Simulation summary

1. bare Mo(110) versus AlN(0001), with NH₂ on three in four of the top Al atoms and NH₃ on the rest, initial uptake of MoCl5 after the inhibitor butanal (100 Pa; a full layer wherever it stays), under 10 Pa of precursor: transition-state theory on r²SCAN+rVV10 (no better than guessing on published processes) (remark: this method missed its lab check on sticking probabilities; first steps on ideal surfaces, not a film's selectivity; this approach missed its lab check on selectivity; uptake on AlN is rough; uptake on Mo(110) is rough) log10 of the ratio of the uptake rate on Mo(110) to that on AlN at 250 °C 2.6